Computed values

Rh1 Ti2 (I4/mmm, #139), Zn<sub>Rh</sub> defect, site fraction 1/9 by DFT (LDA) => electronic density of states near the Fermi level (within about 0.4 eV) 0.629 states/eV per atom
Ta2MoAl8Ni (P3m1) by hybrid DFT (HSE06) => calculated energy band gap 0.00 eV
La1 S1 Te2 (Cmcm, #63) by rVV10 => frequency of the lowest Γ-point optical mode (negative values denote imaginary frequencies) 31.14 1/cm
Ba2 Ga1 Pd4 Zn3 (P-4m2, #115), Zn<sub>Pd</sub><sup>0</sup> defect (site 3 of 3), 30-site supercell by HSEsol => electronic density of states near the Fermi level (within about 0.4 eV) 0.393 states/eV per atom
Cu1 F6 Pt1 (R-3, #148) by SevenNet-l3i5 (machine-learned potential) (remark: without LO-TO splitting) => highest Γ-point phonon frequency 485 1/cm
Co1 Mo5 Nb6 (Immm, #71) by PET-OMat-S (machine-learned potential) (remark: without LO-TO splitting) => highest Γ-point phonon frequency 246 1/cm
La2 Rh1 Se1 (R-3m, #166) by DFT (PBEsol) => V/N 26.6 A^3/atom
Ca1 Mg8 Pt4 Sr2 Y1 (Cm, #8) by r2SCAN+SOC (remark: doubtful: it includes the strain energy of another functional's geometry) => formation energy from the elements -0.64 eV/atom
Ag4 Al1 Sc5(110) slab (P4/mmm, #123), 7.2 Å thick film by hybrid DFT (HSE06) => electronic density of states near the Fermi level (within about 0.2 eV) 0.746 states/eV per atom
Li2ReBr6 (P-31m), sheet, 2 layers by DFT (PBEsol) (remark: not the ground state) => electron affinity (EA) 5.44 eV
CsLuTe2 (R-3m), (11-20) surface, 8.8 Å film by DFT (PBEsol) => γ<sub>surf</sub> 0.39 J/m²
Sr2ZrGeO6 (Fm-3m) by r2SCAN0 => calculated width of the largest electronic gap close to E<sub>F</sub> 7.150 eV, calculated E<sub>LUMO</sub> − E<sub>HOMO</sub> 7.150 eV
Y3RhGa3Sn2 (P-62m), (10-10) surface, 6.2 Å film by DFT (LDA) (remark: doubtful: it includes the strain energy of another functional's geometry) => γ<sub>surf</sub> 1.19 J/m²
SrAc2S2H4 (I4/mmm) by OFR2 => directionally averaged hole effective mass (harmonic mean) 0.496 m_e
Co2 Mo1 Si3 Ti3(010) slab (Amm2, #38), 21.5 Å thick film by DFT (PBEsol) => electronic density of states near the Fermi level (within about 0.2 eV) 0.690 states/eV per atom
Ag1 Cu1 Ga2 Se1 Te3 (P1, #1) by DFT (r2SCAN) => incompressibility 53 GPa